DFT results

Formula  Symmetry  System  Method  Remark  Result
bcc Mo(110) / 6 atomic planes of O-terminated monoclinic MoO2(010) / bcc Mo(110) junction  -  stack listed bottom to top, 12:3:12 surface unit cells, maximum strain 2.8%, twist between close-packed rows of successive crystals 12° then 12°  r2SCAN  an idealized interface; a layer is distorted or partly rebuilt; a lower structure may exist  interlayer spacing between the lower Mo and the MoO$_{2}$ 1.30 Å; min. Mo-O interatomic distance, Mo/MoO$_{2}$ (bottom interface) 2.02 Å; shortest Mo-Mo distance (between the lower Mo and the MoO2) 2.59 Å
Si substituting for Zr at the 180° domain wall on (100) in ferroelectric orthorhombic (Pca2_1) ZrO$_{2}$  -  with the tetragonal pattern reversed and the polar layers in register, charge 0, defect at (0, 0, 0) of the non-polar parent's cell, one defect per 51 Å² of wall  r2SCAN+rVV10  not checked against measurements; the defect partly reverses its neighbours; the two domains differ here, though by symmetry they shouldn't  abs(ΔE) between the two domains 0.031 eV
aqueous conversion of [Al(C6H6O7)(H2O)3]⁺ (octahedral, singlet, ligand bound by 1 alcohol OH and 2 carboxyl O, protonated at carboxyl O and coordinated alcohol O) to [Al(C6H7O7)(OH)(H2O)4]⁺ (octahedral, singlet, ligand bound by 1 carboxyl O, protonated at alcohol O and carboxyl O ×2)  -  balanced by liquid water; ligand, in any protonation state: citrate  r2SCAN-D4/SMD//B3LYP-D4 with no outer waters  not checked against measurements  standard-state Gibbs free energy change (25 °C) 40.0 kJ mol⁻¹
NbSi$_{2}$  P6$_{2}$22, No. 180  randomly located niobium vacancy defects (V_Nb), 3.2 defects per 100 lattice sites, i.e. 10% of the Nb sublattice, static lattice, directionally averaged  r2SCAN + Kubo-Greenwood on PBEsol geometries  not checked against measurements  ρ$_{0}$ 170 μΩ·cm; specific residual resistivity of the defects ρ$_{0}$/c 54 μΩ cm per % of sites
zincblende SiGe  F$\bar{4}$3m, No. 216  B$_\text{Ge}$–Vac$_\text{Si}$ complex, an ordered alloy, charge 0, spin 1/2, about Cs symmetry, nucleus: Ge with 4 Si at 2.40 to 2.41 Å, 3.95 Å from the atom with the most spin, mean of 2 alike  HSE06  the isotropic part lacks core polarization  smallest-magnitude principal value of the ⁷³Ge hyperfine tensor -9.18 MHz; ⁷³Ge hyperfine principal value A$_{2}$ (ordered by magnitude) -9.57 MHz; ⁷³Ge principal hyperfine coupling constant (largest in magnitude) -15.8 MHz
In-Ga-Zn oxide (amorphous, 1:1:4 metal atomic ratio)  -  O atom (bonded to 2 Ga and 1 Zn; 3.05 Å from the defect) at interstitial H (charge +1; as a hydroxyl; nearest metals Zn at 2.3 Å, Ga at 2.4 Å, Ga at 2.7 Å, Zn at 2.8 Å and Zn at 3.2 Å)  r2SCAN  not checked against measurements; a learned potential made the glass; includes a lasting rearrangement of the glass; without the cell's charged background, about 0.2 eV higher per unit of positive charge; with the core hole its sign may differ  initial-state O 1s core-level binding energy shift relative to the O average in the defect-free film 0.12 eV; initial-state ΔBE(O 1s) vs. the same atom without the defect 0.10 eV
aqueous conversion of [CoCl(H2O)5]²⁺ (octahedral, singlet) to [CoCl(H2O)5]²⁺ (octahedral, quintet)  -  -  r2SCAN-D4/SMD//B3LYP-D4 with no outer waters  not checked against measurements  standard-state Gibbs free energy change (25 °C) 19.0 kJ mol⁻¹
an isolated pair of neutral Zr and Te atoms  -  lowest electronic state found, spin-unrestricted  scalar-relativistic LDA  unlike r2SCAN's  twice the total spin projection (2S_z) at 1.2 Å 0.00; twice the total spin projection (2S_z) at 1.6 Å 2; twice the total spin projection (2S_z) at 1.8 Å 0.00; twice the total spin projection (2S_z) at 2 Å 0.00; twice the total spin projection (2S_z) at 2.2 Å 0.00; twice the total spin projection (2S_z) at 2.4 Å 0.00